Simulation summary

Task: estimate the r²SCAN+rVV10 result for an isolated slab with 8 metal-atom layers built from bulk ferroelectric Pca21 HfO2 in the (101) orientation (polarization along c, NH3 adsorbed on both sides, 1 per side per 36 Å² surface cell) (remark: not checked against measurements; it may have no barrier to the lower form; only metastable).
Answer: effective coordination number in cation layer 1 (counted from the polarization's positive face) 5.9, effective coordination number in cation layer 2 (counted from the polarization's positive face) 6.4, effective coordination number in cation layer 3 (counted from the polarization's positive face) 6.7, effective coordination number in cation layer 4 (counted from the polarization's positive face) 6.6, effective coordination number in cation layer 5 (counted from the polarization's positive face) 6.4 and effective coordination number in cation layer 6 (counted from the polarization's positive face) 6.5

Q: What does r²SCAN+rVV10 give for an isolated slab with 8 metal-atom layers built from bulk ferroelectric Pca21 Hf0.5Zr0.5O2 in the (110) orientation (polarization along c, alternating Hf and Zr planes, 3 O replaced by NH per 37 Å² cell on each surface) (remark: not checked against measurements)?
A: The effective coordination number in cation layer 1 (counted from the surface, mean of both faces) is 5.3, the effective coordination number in cation layer 2 (counted from the surface, mean of both faces) is 6.0, the effective coordination number in cation layer 3 (counted from the surface, mean of both faces) is 6.8 and the effective coordination number in cation layer 4 (counted from the surface, mean of both faces) is 6.6.

Q: What does r²SCAN+rVV10 give for free-standing ZrO2(111) (cubic P-43m parent phase, thickness of 5 cation layers) (at -1.5% biaxial strain, bare, held to its symmetry) (remark: not checked against measurements; keeps its phase only while its symmetry is held)?
A: The effective coordination number in cation layer 1 (counted from the polarization's positive face) is 6.6, the effective coordination number in cation layer 2 (counted from the polarization's positive face) is 7.5, the effective coordination number in cation layer 3 (counted from the polarization's positive face) is 7.4, the effective coordination number in cation layer 4 (counted from the polarization's positive face) is 7.4 and the effective coordination number in cation layer 5 (counted from the polarization's positive face) is 6.6.